According to r²SCANh, LiAgTeBr6 (R3, no. 146) (remark: doubtful: it includes the strain energy of another functional's geometry) has a formation energy referenced to the R-3 phases of Ag2TeBr6 and Li2TeBr6 of 1.951 meV/atom.